Simulation summary

formula  space group  system  theory  remark  result  expt.
hafnium nitride  #194  +3% biaxial (0001) strain at constant perpendicular cell length  DFT-PBE  doubtful: the k-mesh, or the interpolation on it, may be too coarse  N(E) within ~0.2 eV of EF 0.250 states/eV per atom; average electron speed at the Fermi level 5.155 10⁵ m/s  -
LuNbSe6  #6  pressure: 2 GPa  PBE+D3(BJ)  -  maximum distance from Se to its first-shell neighbors 2.846 Å; volume change -3.969 %  -
La4InSnGe4  #83  -  DFT-r2SCAN  -  enthalpy of formation -0.87 eV atom⁻¹  -
GaAlP2  R3m  -3% uniaxial strain along [1-100]  GFN1-xTB (tight binding)  -  cell volume per atom 21.6 A^3/atom  -
SbSeBr  Pnma  -  PBE+D3(BJ)  -  computed energy band gap 1.21 eV  band gap = 1.92 eV (single crystal, photoconductivity spectrum)
Cd  Fm-3m  -  PBEsol+D3(BJ)  doubtful  average electron speed at the Fermi level 14.36 10⁵ m/s  -
ZrNb2MoN4  #10  lattice fixed to that of TiNb2MoN4  DFT-PBE  -  N(E) within ~0.2 eV of EF 0.272 states/eV per atom  -
Ru2N  #141  -  DFT-PBEsol  -  computed energy band gap 0.00 eV  -
BaH2  Pnma  +2.4% uniaxial strain along [100], other dimensions held  optB88-vdW  -  strain energy Es 1.651 meV/atom; uniaxial tensile stress (negative in compression) 1.193 GPa  -
ZnNiPCl  #119  pressure: 6 GPa  DFT-r2SCAN  -  computed energy band gap 0.00 eV  -
Pb4TiRuTa2O12  #139  -  DFT-PBEsol  -  enthalpy of formation -2.02 eV atom⁻¹  -
Ga3NAs2  #156  -  DFT (LDA)  -  cell volume per atom 18.4 A^3/atom  -